DFT results

formula; case; method; result
gaseous SeCl(NMe2); name: chloro(dimethylamido)selenium; ωB97M-V//ωB97X-D3(BJ); "Cl 3p share of the extra electron's orbital in the fragmented anion 79 %; N 2p share of the extra electron's orbital in the fragmented anion 9 %; Se 4p share of the extra electron's orbital in the fragmented anion 5 %; root-mean-square radius of the extra electron's orbital in the fragmented anion 2.2 Å"
gaseous BCl(OiPr); name: chloro(isopropoxo)boron; ωB97M-V//ωB97X-D3(BJ); "Cl 3p share of the extra electron's orbital in the fragmented anion 97 %; root-mean-square radius of the extra electron's orbital in the fragmented anion 1.3 Å"